Computed values

Na4Be4AsP3 (I4mm)
functional: r2SCAN
remark: doubtful
CBM effective mass: 0.44 m_e

RbLiMg3O4 (Cm)
functional: HISS
CBM effective mass: 0.41 m_e

AgCu2PSe4 (I-42m)
functional: HSE06
CBM effective mass: 0.13 m_e

Ba2HfPtO6 (Fm-3m)
functional: PBEsol
remark: doubtful
CBM effective mass: 0.46 m_e

CaMgS2 (Cmcm)
functional: r2SCAN
CBM effective mass: 0.57 m_e

Cs2Na3LiSbAs (Pm)
functional: r²SCAN+D3(BJ)
CBM effective mass: 0.17 m_e

Li2ZnSiS4 (I-42m)
functional: HSE06
CBM effective mass: 0.28 m_e

KMg4SbBi2 (P4/mmm)
functional: HLE17
CBM effective mass: 0.30 m_e

strontium hexafluoroplumbate(IV) (SrPbF6) (R-3)
functional: HSE06
CBM effective mass: 0.90 m_e

Ge3Si (P-4m2), at 8 GPa
functional: PBEsol
remark: doubtful: the gap is so narrow that the bands may be inverted
CBM effective mass: 0.38 m_e

Al4Se4BrClI2 (P1)
functional: r²SCAN+D3(BJ)
remark: doubtful
CBM effective mass: 0.43 m_e

Cs5F4Br (C2/m)
functional: AM05
CBM effective mass: 0.42 m_e